CuTi4Zn, film with its surfaces parallel to the (110) planes, ~10 Å thick, outermost Cu replaced by Au
functional: DFT-PBEsol
D(E) averaged from about 0.2 eV below to about 0.2 eV above E_F: 0.958 states/eV per atom
spin polarization around the Fermi energy: 1.57 %
maximum local spin moment: 0.704 μ_B

hexagonal AuBaSn (P63/mmc, #194), (11-20) face, 7.0 Å slab
functional: DFT-r2SCAN
WF: 3.34 eV

orthorhombic B3Cu2Rh4 (Amm2, #38), neutral missing rhodium atom (site 2 of 4), 36-atom host supercell
functional: DFT-r2SCAN
mean outward displacement of first-shell atoms from the defect site: 0.000 Å
largest displacement of a host atom: 0.100 Å

orthorhombic BaSeTe (Imm2, #44), neutral selenium-on-tellurium antisite (4-fold site), 36-atom supercell, referenced to the pure elements
functional: rev-vdW-DF2
remark: doubtful: it includes the strain energy of another functional's geometry
formation enthalpy: 0.07 eV

orthorhombic GaRu2Y5 (Fmmm, #69)
functional: r2SCAN+SOC
D(E) averaged from about 0.4 eV below to about 0.4 eV above E_F: 0.720 states/eV per atom

hexagonal Ba3Sr (P-6m2, #187)
functional: PET-OMAD-S (machine-learned potential)
volume per atom: 56.7 Å³ per atom

monoclinic Mo2NbSe6 (Cm, #8)
functional: r2SCAN+D3(BJ)
a-axis length: 12.83 Å
unit-cell parameter b: 3.365 Å
lattice constant c: 10.05 Å
D_calc: 6.745 g/cm3
mean nearest-neighbor separation: 2.535 Å
lattice parameter β (conventional cell): 120.6 °

CaF2 (P-62m), neutral H interstitial, 27-atom cell
functional: DFT-PBEsol
total spin magnetic moment of the cell: 1 μ_B
maximum local spin moment: 0.392 μ_B

tetragonal Cu2LaMg6 (P4/mmm, #123), neutral magnesium-on-lanthanum antisite, 72-atom supercell, referenced to the pure elements
functional: DFT-HSE06
remark: doubtful: it includes the strain energy of another functional's geometry
formation enthalpy: 1.37 eV

Hf2CSe (P63/mmc), (11-20) surface, 8.5 Å film
functional: r2SCAN+SOC
remark: doubtful: it includes the strain energy of another functional's geometry
surface energy per unit area: 2.22 J/m^2

orthorhombic AgNbRb2S4 (Fddd, #70), (1 0 0) face, 5.8 Å slab
functional: HSE12
CBM depth below vacuum: 3.08 eV

orthorhombic cobalt monogermanide (CoGe) (Pnma, #62), (0 0 1) face, 12.1 Å slab
functional: DFT-PBEsol
D(E) averaged from about 0.2 eV below to about 0.2 eV above E_F: 0.784 states/eV per atom

hexagonal InNi3, copper dopant on a nickel site, 1/18 substitution
functional: DFT-PBEsol
ΔE_sub: 0.00 eV

tetragonal Si2Ti2W (P4/mbm, #127), neutral missing silicon atom, 30-atom host supercell
functional: r2SCAN+SOC
D(E) averaged from about 0.4 eV below to about 0.4 eV above E_F: 0.446 states/eV per atom

Ti4CSb2, (001) film, about 14 Å thick (on the ordered crystal's own axes), with Sc for the outermost Ti
functional: DFT-r2SCAN
D(E) averaged from about 0.2 eV below to about 0.2 eV above E_F: 0.677 states/eV per atom

tetragonal Ag5InSr (I-4m2, #119)
functional: r2SCAN+D4
D(E) averaged from about 0.2 eV below to about 0.2 eV above E_F: 0.353 states/eV per atom

tetragonal MgS4Y8 (I4/m, #87)
functional: SOGGA
theoretical bandgap energy: 0.00 eV

β-LiSn, (0 0 1) face, 10.7 Å slab
functional: PET-MAD-S 1.6 (machine-learned potential)
surface energy per unit area: 0.68 J/m^2

double perovskite Ba2CoO6Re, cadmium dopant on a cobalt site, 1/4 substitution
functional: DFT-PBEsol
remark: not the ground state; doubtful
ΔE_sub: 0.18 eV

monoclinic CCrHfN (Cm, #8)
functional: N12
maximum local spin moment: 2.103 μ_B

tetragonal AsMnO8Y2 (I-4m2, #119), (1 0 0) face, 10.6 Å slab
functional: DFT (LDA)
maximum local spin moment: 1.675 μ_B

monoclinic Ge4Pd3Rh (Pm, #6), neutral native palladium interstitial, 32-atom supercell, referenced to the pure elements
functional: r2SCAN+SOC
remark: doubtful: it includes the strain energy of another functional's geometry
formation enthalpy: 0.98 eV

rhombohedral Ba2BiCaO6 (R-3, #148), neutral missing oxygen atom, 30-atom host supercell
functional: WC
D(E) averaged from about 0.4 eV below to about 0.4 eV above E_F: 0.614 states/eV per atom

tetragonal BiLaO2Te (I4mm, #107), (1 0 0) face, 8.1 Å slab
functional: r2SCAN+D4
VBM depth below vacuum: 4.02 eV